- HCOOH over a complete fcc-hollow H adlayer on Co(0001), 1.19 intact molecules per nm²: r²SCAN+rVV10 (remark: at best metastable, as a reacted form is lower in r2SCAN+rVV10) minimum nonbonded H(ads)···Co(surf) distance 2.77 Å, maximum change in C–O bond length upon adsorption -0.007 Å, maximum change in O–H bond length upon adsorption 0.006 Å, maximum change in C–H bond length upon adsorption 0.001 Å
- Mo(110) slab with a p(2×1) array of O adatoms in threefold-coordinated hollows (½ monolayer), O atom (in C6H15O3Si; bonded to C and Si; one of 2 alike) of reacted Si(OEt)4 (split into C6H15O3Si (on Mo and O) and C2H5O (on Mo)), surface coverage 0.89 nm⁻²: r²SCAN ΔSCF on r²SCAN+rVV10 geometries (remark: not checked against measurements; other products may be lower; the hole is probably overscreened in this small cell) core-level O 1s binding-energy shift (relative to O bonded to C and Si in gaseous Si(OEt)4, after adding the adsorbate-free surface's work function) 0.10 eV, final-state (screening) part of the O 1s shift (relative to O bonded to C and Si in gaseous Si(OEt)4, after adding the adsorbate-free surface's work function) -1.47 eV
- F at the Σ5 (210)[001] symmetric tilt grain boundary in fcc Ir, substituting for Ir, 1.21 solute atoms per nm²: DFT-r2SCAN minimum F–Ir separation 2.02 Å, Bader charge qB of the F impurity -0.66 e, Δδn (normal expansion, relative to clean GB) -0.05 Å
- monoclinic HfO2, silicon substituting for hafnium adjacent to hydrogen in an interstitial position (Si(Hf)–H(i)), most stable configuration of each charge state: DD-r²SCAN (remark: not checked against measurements) trace of the relaxation volume tensor for q = +1, EF at the VBM 3.6 Å^3, trace of the relaxation volume tensor for q = +1, EF at the CBM 4.9 Å^3, dΔE_f/dε for (001) in-plane biaxial strain (positive in tension), q = +1, εF = 0 at the VBM 93 meV/%, dE_f/dε (uniaxial stress ∥ [100], tensile ε > 0, q = +1, EF = E_VBM) 82 meV/%